Calculated properties

crystal, symmetry, system, theory, quadrupole coupling eQVzz/h of ¹⁴N [MHz], net spin on the atom (in its Voronoi cell) [electrons]
wurtzite AlN, P63mc, "Hf on Al's site next to Zn on Al's site, charge -1, spin 1/2, about Cs symmetry, nucleus: N with 3 Al at 1.87 to 1.89 Å and 1 Hf at 2.13 Å, 2.13 Å from the atom with the most spin", r²SCAN on HSE06 geometries, 0.57, 0.051
wurtzite gallium(III) nitride, -, "point defect Mo(Ga), charge +1, spin 1, about C3v symmetry, nucleus: N with 1 Mo at 1.97 Å and 3 Ga at 1.98 to 1.99 Å, 1.97 Å from the atom with the most spin, mean of 3 alike", r²SCAN on HSE06 geometries, -0.46, 0.059